Simulation summary

We ran r²SCAN on Ga13BiAs12 (R3, #146) and found that its V/N is 23.4 A^3/atom.
When Th2Ge2SiTe (Amm2) is calculated with r²SCAN, the V/N is 24.8 A^3/atom.